DFT results

Within DFT-r2SCAN, monoclinic As2SbSc6Se3 (C2/m) (remark: metallic, and in good metals electrons carry most of the heat) is found to have a Pugh's ductility index (B/G) of 1.54, a compressional wave velocity of 5.52 km s⁻¹, a speed of sound (transverse waves) of 3.26 km s⁻¹, an average elastic wave velocity v_m of 3.61 km s⁻¹, a Debye temp. of 387 K and a κ_min of 0.87 W/m·K.